Simulation summary

compound  system  theory  remark  result
Cl/Pt(110) with 13.8 Cl atoms nm⁻² adsorbed on the originally clean surface  reaction 1/2 Cl2(g) → Cl(surface), 0.87 nm² cell  rev-vdW-DF2//r2SCAN+rVV10  r2SCAN+rVV10 missed its lab check; a rebuilt layer, which a real surface needn't reach; its electronic state is in doubt; r2SCAN+rVV10's magnetism here may be an artefact  cumulative average reaction energy up to this coverage, starting from zero -1.25 eV; mean differential reaction energy over the coverage step from 9.2 per nm² to this coverage -0.61 eV
hydroxylated α-Al2O3(0001), with 15.3 bridging OH per nm², after replacing 15.3 OH per nm² by Cl  reaction OH(surface) + 1/2 Cl2(g) → Cl(surface) + 1/2 O2(g) + 1/2 H2(g), 1.37 nm² cell  rev-vdW-DF2//r2SCAN+rVV10  not checked against measurements; a rebuilt layer, which a real surface needn't reach  cumulative average reaction energy up to this coverage, starting from zero 2.08 eV
initially bare Cu(100), after adsorbing 15.8 Br per nm²  reaction 1/2 Br2(g) → Br(surface), 1.01 nm² cell  RPBE//r2SCAN+rVV10  r2SCAN+rVV10 missed its lab check; a rebuilt layer, which a real surface needn't reach  cumulative average reaction energy up to this coverage, starting from zero -0.79 eV; mean differential reaction energy over the coverage step from 11.8 per nm² to this coverage -0.28 eV
rearranged form of amorphous SiO2 with OH, after replacing 1.4 OH per nm² by F  reaction OH(surface) + HF(g) → F(surface) + H2O(g), 1.45 nm² cell  rev-vdW-DF2//r2SCAN+rVV10  not checked against measurements; one patch of a glass that a learned potential made  cumulative average reaction energy up to this coverage, starting from zero -0.34 eV; mean differential reaction energy over the coverage step from 0.7 per nm² to this coverage -0.34 eV
H/Al(110) with 6.7 H atoms nm⁻² adsorbed on the originally clean surface  reaction 1/2 H2(g) → H(surface), 0.90 nm² cell  r2SCAN+rVV10  this method missed its lab check; a rebuilt layer, which a real surface needn't reach  cumulative average reaction energy up to this coverage, starting from zero -0.03 eV; mean differential reaction energy over the coverage step from 4.4 per nm² to this coverage -0.10 eV
(0001) surface of AlN, three quarters of its topmost aluminum atoms capped by NH2 and the remainder by NH3, after exchanging 3.0 NH2 per square nanometer for bromine  reaction NH2(surface) + HBr(g) → Br(surface) + NH3(g), 1.00 nm² cell  rev-vdW-DF2//r2SCAN+rVV10  not checked against measurements; a rebuilt layer, which a real surface needn't reach; the polar slab has an unscreened field  cumulative average reaction energy up to this coverage, starting from zero -0.83 eV; mean differential reaction energy over the coverage step from 1.0 per nm² to this coverage -0.81 eV
Si0.5Ge0.5(100)-(2×1), with one H on each dimer atom, after replacing 1.6 H per nm² by F  reaction H(surface) + HF(g) → F(surface) + H2(g), 1.23 nm² cell  r2SCAN+rVV10  this method missed its lab check on metals; one random arrangement of the alloy  cumulative average reaction energy up to this coverage, starting from zero -1.04 eV; mean differential reaction energy over the coverage step from 0.8 per nm² to this coverage -1.06 eV
HF-covered hydroxylated monoclinic HfO2(-111) (terminal OH 2.3 nm⁻², bridging OH 2.3 nm⁻², HF 3.1 nm⁻²)  reaction HF(g) → HF(surface, split or whole), 1.31 nm² cell  (RPA+rSE)@PBEsol//r2SCAN+rVV10  not checked against measurements; rSE may overbind here  cumulative average reaction energy up to this coverage, starting from zero -1.81 eV
initially unpassivated RuAl(110) with fluorine adsorbed to an areal density of 12.0 atoms/nm²  reaction F(g) → F(surface), 1.00 nm² cell  r2SCAN+rVV10  this method missed its lab check; a rebuilt layer, which a real surface needn't reach; r2SCAN+rVV10's magnetism here may be an artefact  cumulative average reaction energy up to this coverage, starting from zero -5.18 eV
initially bare bixbyite-type In2O3(111) after O → 2 F exchange at 10.1 O sites per nm²  reaction O(surface) + 2 HF(g) → 2 F(surface) + H2O(g), 1.78 nm² cell  r2SCAN+rVV10  not checked against measurements; a rebuilt layer, which a real surface needn't reach  cumulative average reaction energy up to this coverage, starting from zero -1.56 eV; mean differential reaction energy over the coverage step from 6.8 per nm² to this coverage -1.27 eV
clean (100) surface of MgO following HBr adsorption to a coverage of 2.8 molecules/nm²  reaction HBr(g) → HBr(surface, split or whole), 1.41 nm² cell  r2SCAN+rVV10  not checked against measurements; a rebuilt layer, which a real surface needn't reach  cumulative average reaction energy up to this coverage, starting from zero -1.47 eV; mean differential reaction energy over the coverage step from 0.7 per nm² to this coverage -1.46 eV
initially bare Ge(100), with buckled dimers (p(2×2)), after adsorbing 7.8 H per nm²  reaction 1/2 H2(g) → H(surface), 1.28 nm² cell  r2SCAN+rVV10  this method missed its lab check on metals; a rebuilt layer, which a real surface needn't reach  cumulative average reaction energy up to this coverage, starting from zero -0.53 eV; mean differential reaction energy over the coverage step from 6.2 per nm² to this coverage 0.01 eV